Calculated properties

We ran HISS on AgInBi [#71] and found that its computed band gap is 0.00 eV. We ran r2SCAN-L on a neutral vacant tin site in Si2GeSn [#24] (periodic cell with 32 atoms) and found that its computed HOMO-LUMO gap is 0.000 eV. When a (110)-oriented surface of Pt2Pd2Sn [#12] (thickness t = 10.2 Å) is calculated with TM (remark: doubtful: it includes the strain energy of another functional's geometry), the surface energy γ is 2.17 J/m^2. We ran TM on Te substituting for Cl (site 3 of 4) in SrCl4 [P-1] (1 in 24) and found that its net spin magnetisation per cell is 1 Bohr magnetons and its largest single-site spin moment (m_max) is 0.463 Bohr magnetons. We ran LDA on Zr4ZnIn [C2/m] (remark: doubtful: it includes the strain energy of another functional's geometry) and found that its ΔE_f is -0.19 eV/atom. We ran r²SCAN on a neutral vacant oxygen site (site 4 of 4) in Rb4CuSi2O7 [#2] (relative to the pure elements, supercell of 28 atoms) and found that its energy of formation is 5.01 eV. We ran r2SCAN+D3(BJ) on Sb2S2Se [#160] and found that its unit-cell edge length a is 3.929 Å and its lattice parameter c is 28.12 Å. We ran BEEF-vdW on a neutral niobium antisite on the platinum site in NbCo2Pt [#123] (relative to the pure elements, supercell of 32 atoms) (remark: doubtful: it includes the strain energy of another functional's geometry) and found that its energy of formation is 1.82 eV. We ran rev-vdW-DF2 on Ta2PdS6 [C2/m] and found that its electronic density of states near the Fermi level (within about 0.4 eV) is 0.131 states/eV per atom. We ran LDA on a (001)-oriented surface of NbRuP [#62] (thickness t = 7.1 Å) and found that its computed band gap is 0.00 eV. When a (100)-oriented surface of double perovskite Sr2CoWO6 [#87] (thickness t = 8.3 Å) is calculated with HISS (remark: not the ground state; doubtful: this k-mesh is coarse for a metal), the E_vac − E_CBM is 3.43 eV. When the (001) surface of Mg4YAg [Pmma] (22.9 Å film) is calculated with GGA-PBEsol, the electron work function is 3.43 eV.